Simulation summary

cobalt trichloride (R-3, #148)
functional: RPA@r2SCAN
energy relative to the C2/m phase: 2.42 meV atom⁻¹

SrP (Fm-3m)
functional: LDA
remark: doubtful: it includes the strain energy of another functional's geometry
energy relative to the C2/m phase: 220.9 meV atom⁻¹

AsSb (P6₃mc, #186)
functional: MACE-MPA-0 (machine-learned potential)
remark: doubtful: it includes the strain energy of another functional's geometry
energy relative to the C2/m phase: 137.5 meV atom⁻¹

AsS2 (Pa-3)
functional: RPA@r2SCAN
remark: doubtful: it includes the strain energy of another functional's geometry
energy relative to the C2/m phase: 333.4 meV atom⁻¹

CaCu2Sn2 (Cmcm)
functional: revTPSS
remark: doubtful: it includes the strain energy of another functional's geometry
energy relative to the C2/m phase: 51.94 meV atom⁻¹

SbS₂ (C2/m, #12), starting from the C2 structure
functional: r2SCAN+D4
remark: doubtful: it includes the strain energy of another functional's geometry
energy relative to the C2/m phase: 0.79 meV atom⁻¹

CuS (F-43m)
functional: PET-MAD-S 1.6 (machine-learned potential)
energy relative to the C2/m phase: -86.24 meV atom⁻¹

rutile GeO2 (P42/mnm)
functional: r²SCAN
remark: doubtful: two programs disagree under PBEsol
energy relative to the C2/m phase: -119.7 meV atom⁻¹